Computed values

According to r²SCAN+rVV10, the band of the antisymmetric C-H stretch of CH3 bonded to C (6 modes per cell) at the reacting site after the step O-HfCl3* + tBuOH → O-HfCl2(OtBu)* + HCl (earlier: HfCl4 binds at O-H and loses Cl as HCl) on α-cristobalite SiO2(101) with a single-silanol density of 4.9 nm⁻² (1.6 nm² per periodic cell) (remark: such values missed their lab check in r2SCAN+rVV10; the product may have lower forms) has a position of the band's lowest-lying mode in the harmonic approximation of 3072 cm^-1 and a maximum harmonic wavenumber among the band's modes of 3113 cm^-1.